Computed values

Pa2Os (No. 140)
functional: r2SCAN+rVV10, for the best-conducting or the mean polarisation
remark: above a zero of ε1 at 1.85 eV that is too damped to count
Epl of the lowest plasmon mode (best-conducting or average polarization): 14.58 eV

NaCu2Te2 (P-3m1)
functional: r2SCAN, for the best-conducting or the mean polarisation
Epl of the lowest plasmon mode (best-conducting or average polarization): 2.00 eV

LaPd2Te2 (No. 62)
functional: r2SCAN, for the best-conducting or the mean polarisation
remark: above a zero of ε1 at 1.11 eV that is too damped to count
Epl of the lowest plasmon mode (best-conducting or average polarization): 13.54 eV

ErWC2 (No. 62)
functional: r2SCAN, for the best-conducting or the mean polarisation
remark: above a zero of ε1 at 1.28 eV that is too damped to count
Epl of the lowest plasmon mode (best-conducting or average polarization): 17.38 eV

Ti4Fe (No. 87)
functional: r2SCAN+rVV10, for the best-conducting or the mean polarisation
remark: above a zero of ε1 at 1.14 eV that is too damped to count
Epl of the lowest plasmon mode (best-conducting or average polarization): 9.56 eV

ScSn3 (No. 221)
functional: r2SCAN, for the best-conducting or the mean polarisation
Epl of the lowest plasmon mode (best-conducting or average polarization): 13.93 eV

Sc2Te (No. 62)
functional: r2SCAN+rVV10, for the best-conducting or the mean polarisation
remark: above a zero of ε1 at 0.65 eV that is too damped to count
Epl of the lowest plasmon mode (best-conducting or average polarization): 15.98 eV

TiMoAs2 (No. 26)
functional: r2SCAN, for the best-conducting or the mean polarisation
remark: above a zero of ε1 at 0.92 eV that is too damped to count
Epl of the lowest plasmon mode (best-conducting or average polarization): 21.50 eV

CaCu5-type LaNi5
functional: r2SCAN, for the best-conducting or the mean polarisation
Epl of the lowest plasmon mode (best-conducting or average polarization): 8.51 eV

YHfN (No. 187)
functional: r2SCAN, for the best-conducting or the mean polarisation
remark: above a zero of ε1 at 0.31 eV that is too damped to count
Epl of the lowest plasmon mode (best-conducting or average polarization): 13.68 eV

Cu2As (No. 129)
functional: r2SCAN+rVV10, for the best-conducting or the mean polarisation
Epl of the lowest plasmon mode (best-conducting or average polarization): 2.10 eV

RaY2O2 (No. 139)
functional: r2SCAN+rVV10, for the best-conducting or the mean polarisation
remark: above a zero of ε1 at 0.37 eV that is too damped to count
Epl of the lowest plasmon mode (best-conducting or average polarization): 11.38 eV

Zr3S (No. 86)
functional: r2SCAN, for the best-conducting or the mean polarisation
remark: above a zero of ε1 at 1.24 eV that is too damped to count
Epl of the lowest plasmon mode (best-conducting or average polarization): 18.96 eV

Zr3Be2B4 (No. 189)
functional: r2SCAN, for the best-conducting or the mean polarisation
remark: above a zero of ε1 at 1.20 eV that is too damped to count
Epl of the lowest plasmon mode (best-conducting or average polarization): 19.63 eV

Nd3CuO (Cmcm)
functional: r2SCAN, for the best-conducting or the mean polarisation
remark: above a zero of ε1 at 0.92 eV that is too damped to count
Epl of the lowest plasmon mode (best-conducting or average polarization): 11.98 eV

Hf2Sb3Te (Pnnm)
functional: r2SCAN+rVV10, for the best-conducting or the mean polarisation
remark: above a zero of ε1 at 0.97 eV that is too damped to count
Epl of the lowest plasmon mode (best-conducting or average polarization): 17.44 eV

ScRh5 (No. 65)
functional: r2SCAN+rVV10, for the best-conducting or the mean polarisation
Epl of the lowest plasmon mode (best-conducting or average polarization): 9.75 eV

Ta3WSe2S6 (No. 44)
functional: r2SCAN, for the best-conducting or the mean polarisation
Epl of the lowest plasmon mode (best-conducting or average polarization): 1.03 eV

Tb2InGe2 (No. 127)
functional: r2SCAN, for the best-conducting or the mean polarisation
remark: above a zero of ε1 at 0.98 eV that is too damped to count
Epl of the lowest plasmon mode (best-conducting or average polarization): 14.66 eV

Zr4Pd2N (No. 227), wavelength: 633, thickness: 10
functional: r2SCAN, for the best-conducting or the mean polarisation
remark: above a zero of ε1 at 0.37 eV that is too damped to count
Epl of the lowest plasmon mode (best-conducting or average polarization): 12.91 eV

VFe2AlB4 (No. 47)
functional: r2SCAN, for the best-conducting or the mean polarisation
remark: above a zero of ε1 at 0.59 eV that is too damped to count
Epl of the lowest plasmon mode (best-conducting or average polarization): 23.87 eV

CoTi3Se6 (No. 148)
functional: r2SCAN, for the best-conducting or the mean polarisation
remark: above a zero of ε1 at 0.54 eV that is too damped to count
Epl of the lowest plasmon mode (best-conducting or average polarization): 20.01 eV

MnRh (Pm-3m)
functional: r2SCAN, for the best-conducting or the mean polarisation
remark: above a zero of ε1 at 1.47 eV that is too damped to count
Epl of the lowest plasmon mode (best-conducting or average polarization): 9.01 eV

Sr2PtGa (No. 160)
functional: r2SCAN, for the best-conducting or the mean polarisation
remark: above a zero of ε1 at 4.18 eV that is too damped to count
Epl of the lowest plasmon mode (best-conducting or average polarization): 6.99 eV